Simulation summary

The neutral boron vacancy (VB) in GaAl4BN6 in P3 (72-atom simulation cell) was studied in HISS, where its computed width of the largest electronic gap close to EF equals 2.806 eV, its computed energy of the lowest unoccupied state relative to the highest occupied state equals 1.838 eV, its net spin magnetic moment per cell equals 3 Bohr magnetons and its largest local magnetic moment (spin contribution) equals 0.594 Bohr magnetons.

Mg substituting for Co in Ba2CoZnN in P4/mmm (1 in 6) was studied in r²SCAN, where its density of states N(E) averaged over approximately EF ± 0.4 eV equals 0.625 states/eV per atom.

Within GGA-PBEsol, the (10-10) facet of Sc6RuGe2 in P-62m (film 12.5 angstroms in thickness) is found to have a specific surface energy of 1.35 J m⁻².

Within r²SCAN, a cadmium dopant on an aluminum site (CdAl) (site 4 of 7) in Ti4ZnAl11 in P4mm (9.09% Cd doping) is found to have a density of states N(E) averaged over approximately EF ± 0.4 eV of 0.384 states/eV per atom.

The neutral niobium vacancy (VNb) (site 3 of 3) in Nb5Te in Cmmm (24-atom supercell, Nb-rich conditions) was studied in GGA-PBEsol, where its formation enthalpy equals 2.92 eV.

Within WC, the (100) facet of Zr6B2CS3 in C2/m (film 22.5 angstroms in thickness) is found to have a computed bandgap of 0.00 eV.

Within r²SCAN, a freestanding sheet of Ge3S2I2 in C2/m (number of layers: 2) is found to have a conduction band minimum below the vacuum level of 4.02 eV.

Hf4Ta4Mn3Ru5 in P-43m was studied in r²SCAN, where its ΔEf equals -0.45 eV/atom.

Neutral interstitial oxygen (O_i) in La3MnGaS7 in P63 (24-atom simulation cell) was studied in HSE (remark: not the ground state), where its computed width of the largest electronic gap close to EF equals 2.694 eV, its computed energy of the lowest unoccupied state relative to the highest occupied state equals 2.694 eV, its net spin magnetic moment per cell equals 10 Bohr magnetons and its largest local magnetic moment (spin contribution) equals 4.445 Bohr magnetons.

Within BLYP, the (001) facet of LaZrCu in Cmcm (film 7.4 angstroms in thickness) is found to have a workfunction of 2.40 eV.

The (11-20) facet of Zr4CuC2N in R-3m (film 6.6 angstroms in thickness) was studied in SOGGA (remark: doubtful: it includes the strain energy of another functional's geometry), where its specific surface energy equals 2.67 J m⁻².

RbCrSe2 in R-3m was studied in HISS, where its magnetic moment per atom equals 0.75 μ_B/atom.